Calculated properties

crystal	space group	system	theory	remark	result	expt.
Ge1 Mg6 O8	Fm-3m	-1.6% equibiaxial strain in (001)	mTASK	-	hole eff. mass (directional harmonic avg.) 1.460 m_0	-
Ag2 Pb1 S4 Sn1	I222	-	r2SCAN meta-GGA	-	calculated smallest valence-to-conduction band gap at the same k-point 0.914 eV	-
Co2 Cu5 Ni5	C2/m	-	EAM (force field)	-	lowest Γ-point phonon frequency excluding acoustic modes (imaginary reported as negative) 142.7 cm-1	-
B2 O4 Zn1	I4/m	-	HSE06 hybrid DFT	-	volumetric mass density 3.625 g/cm3; average nearest-neighbor distance ⟨dNN⟩ 1.551 Å; lattice constant a 5.838 Å; lattice constant c 4.060 Å; average nearest-neighbor distance at the 4-coordinate Zn site 2.008 Å	B2 O4 Zn1 (phase not stated): density 4.2 g/cm³ (single crystal)
Ni2Cu7	P-31m	-	r2SCAN meta-GGA	-	atomic volume 11.2 Å3/atom	-
As2 Cu1 U1	P4/nmm	-	SevenNet-0 (machine-learned potential)	-	Voigt–Reuss–Hill shear modulus 27.20 GPa; Young's modulus E in the Hill approximation 75.24 GPa; C11 154.6 GPa; C12 107.0 GPa; C13 82.07 GPa; C33 127.3 GPa	-
Na3LiAl4C4	P-6m2	-	HSE06 hybrid DFT	-	volumetric mass density 2.170 g/cm3; average nearest-neighbor distance ⟨dNN⟩ 2.288 Å; lattice constant a 6.780 Å; lattice constant c 4.457 Å; average nearest-neighbor distance at the 3-coordinate Al site 1.957 Å	-
Co6 Mn1 Pd5	Cmmm	-	HSE06 hybrid DFT	-	mean density of states in a window of roughly ±0.4 eV centred on EF 0.417 states/eV per atom; spin polarization around the Fermi energy -47.43 %; largest local spin magnetic moment μ_spin 4.001 μ_B	-
Bi3 Mg4 Rb1	P4/mmm	-	DFT-LDA	-	calculated smallest valence-to-conduction band gap at the same k-point 0.439 eV	-
Ir1 Mo2 O6	P-3m1	at 10 GPa	DFT (PBEsol)	not the ground state	atomic volume 9.5 Å3/atom	-
Ba1 F1 Sb1 Se2	P21/c	-	rVV10	-	formation energy per atom -1.79 eV per atom	-
Ba1 Co1 La2	R-3m	-	PET-OMat-S (machine-learned potential)	without LO-TO splitting	highest-frequency Γ mode without LO–TO splitting 147 cm-1	-
Al3 N4 Sc1	P-43m	-	SG4	-	calculated bandgap 3.10 eV	-
Cu1 H3 K1	I4/mmm	-	r2SCAN meta-GGA	-	B0 22 GPa	-
Rh3 V1	Pm-3m	-1.6% equibiaxial strain in (001)	PET-MAD-S 1.6 (machine-learned potential)	-	strain energy 9.313 meV atom⁻¹; mean biaxial stress (tension positive) -7.133 GPa	-
Fe4 Ir1 Ti1	F-43m	++−− spin pattern	TM	-	magnetic moment 0.00 μB per atom	-